Computed values

| crystal | system | method | remark | result |
|---|---|---|---|---|
| amorphous phase of In-Ga-Zn-O with 5:1:3 cation stoichiometry | In atom (bonded to 6 O at 2.10 to 2.31 Å), pristine structure from quench run 5 | r2SCAN | such values missed their lab check, which had only other elements; a learned potential made the glass | quadrupole coupling C_Q of ¹¹⁵In -135 MHz; field-gradient asymmetry η 0.69 |
| amorphous phase of In-Ga-Zn-O with 2:3:1 cation stoichiometry | In atom (bonded to 6 O; 3.33 Å from the defect) at interstitial H (charge -1; as H on metal; nearest metals Ga at 1.6 Å, In at 1.9 Å, Ga at 2.9 Å, In at 3.3 Å and Ga at 3.4 Å) | LAK on r2SCAN geometries | such values missed their lab check, which had only other elements; a learned potential made the glass; usually not the lowest form at this charge; includes a lasting rearrangement of the glass | quadrupole coupling C_Q of ¹¹⁵In 88 MHz |